Calculated properties

- Ce2W9O27 (#10): r2SCAN (remark: the magnetic order is undecided) largest atomic moment 0.91 μB, magnetisation 0.03 T, size of the spin polarisation at Fermi level 3 %, lead of parallel spins over the best other order 1.1 meV per magnetic atom
- YbTaON2 (#62): r2SCAN (remark: the magnetic order is undecided) largest atomic moment 0.81 μB, magnetisation 0.00 T, size of the spin polarisation at Fermi level 0.0 %, lead of parallel spins over the best other order 0.0 meV per magnetic atom
- CsMoBr3 (I4/mcm): r2SCAN+U+rVV10 (remark: the magnetic order is undecided) largest atomic moment 3.02 μB, magnetisation 0.28 T, lead of parallel spins over the best other order 0.0 meV per magnetic atom
- Mn2FeZn (#65): r2SCAN largest atomic moment 3.61 μB, magnetisation 0.00 T, size of the spin polarisation at Fermi level 0.0 %, lead of parallel spins over the best other order -37 meV per magnetic atom
- NiVS2 (#13): r2SCAN largest atomic moment 2.04 μB, magnetisation 0.00 T
- Li3MnFe4O8 (P1): r2SCAN+U largest atomic moment 3.87 μB, magnetisation 0.25 T, lead of parallel spins over the best other order -199 meV per magnetic atom
- MnCrF4 (#140): r2SCAN+rVV10 largest atomic moment 4.37 μB, magnetisation 0.17 T, lead of parallel spins over the best other order -10 meV per magnetic atom
- CeMo2O7 (#139): r2SCAN+U largest atomic moment 0.89 μB, magnetisation 0.00 T, size of the spin polarisation at Fermi level 0.0 %
- Mn3Co6Ge2As (#71): r2SCAN largest atomic moment 3.27 μB, magnetisation 1.34 T, size of the spin polarisation at Fermi level 97 %, lead of parallel spins over the best other order 131 meV per magnetic atom
- Ba2CoMnO4 (#2): r2SCAN+U largest atomic moment 3.86 μB, magnetisation 0.00 T, lead of parallel spins over the best other order -94 meV per magnetic atom
- Cs6AuBiF (F-43m): r2SCAN largest atomic moment 0.04 μB, magnetisation 0.03 T, lead of parallel spins over the best other order 152 meV per magnetic atom
- FeMoCl6 (#146): r2SCAN+U+rVV10 largest atomic moment 4.01 μB, magnetisation 0.13 T, lead of parallel spins over the best other order -116 meV per magnetic atom
- Ba3CoN3 (#176): PBEsol largest atomic moment 0.59 μB, magnetisation 0.00 T, size of the spin polarisation at Fermi level 0.0 %, lead of parallel spins over the best other order -17 meV per magnetic atom
- CoSnF6 (R-3): r2SCAN largest atomic moment 2.63 μB, magnetisation 0.00 T, lead of parallel spins over the best other order -2 meV per magnetic atom
- CeNiGa2 (#65): r2SCAN largest atomic moment 0.86 μB, size of the spin polarisation at Fermi level 30 %
- CsVF3 (#221): r2SCAN+U largest atomic moment 2.32 μB, magnetisation 0.00 T, lead of parallel spins over the best other order -26 meV per magnetic atom